First-principles data

Crystal & Space group & Functional & Remark & Result \\
\hline
Ag2InGaTe4 & I-4 & r2SCAN & - & magnetic moment per atom 0.00 μB per atom \\
cubic LiCl(100) on orthorhombic SrZrO$_{3}$(101) & - & r²SCAN+rVV10 & - & interface separation energy 0.879 J/m2; shortest nearest-neighbor distance across the interface 1.83 Å; interfacial dipole energy 2.16 eV \\
P6/mmm SrPd5(10-10) on P21/c La2Si2O7(001) & - & r²SCAN+rVV10 & - & shortest nearest-neighbor distance across the interface 2.29 Å; interfacial dipole energy 0.117 eV \\
I4/mmm OsAl2(110) on Fd-3m Ge(111) & - & r²SCAN+rVV10 with HSE06 band edges & - & valence band lineup (film measured from the substrate) -0.355 eV; conduction band lineup (film measured from the substrate) 0.00810 eV \\
Sc7SiS5 & Cmcm & r2SCAN & - & work of adhesion at the interface with Mg(0001) calculated with the r2SCAN functional 0.98 J/m2; W$_{ad}$/W$_{coh}$ with Mg(0001) (r2SCAN) 0.805 \\
tetragonal ZnGa$_{2}$Se$_{4}$(100) on tetragonal BaTiO$_{3}$(100) & - & r²SCAN+rVV10 & - & interface separation energy 0.286 J/m2; shortest nearest-neighbor distance across the interface 2.82 Å; interfacial dipole energy -0.642 eV \\
P63/mmc CuAlO2(10-10) on I-42d CuInSe2(110) & - & r²SCAN+rVV10 & - & interface separation energy 0.511 J/m2; shortest nearest-neighbor distance across the interface 1.99 Å; interfacial dipole energy -0.623 eV \\
Tl(0001) deposited on InTaO$_{4}$(010) & - & r²SCAN+rVV10 & this method failed a lab check: a work of adhesion's change between two substrates & work of interfacial separation per unit area 0.680 J/m2; work of adhesion (capped at twice the metal surface energy) 0.677 J/m2; wetting angle θ 63.7 deg \\